Calculated properties

With r2SCAN+rVV10, we obtain for HgBiKSe₃ [P2₁/m] an electric field gradient V_zz at K of -0.33 ×10²¹ V/m², a (V_xx − V_yy)/V_zz at the K site of 0.78, an absolute value of the nuclear quadrupole coupling constant of potassium of 0.480 MHz, a highest ν_NQR(K) of 0.263 MHz, an electric field gradient V_zz at Bi of -16.9 ×10²¹ V/m² and a (V_xx − V_yy)/V_zz at the Bi site of 0.03.